compound	case	functional	remark	energy relative to the P63mc structure [meV/atom]
2H-SiC	wurtzite-type initial configuration	PBE	doubtful: it includes the strain energy of another functional's geometry	3.45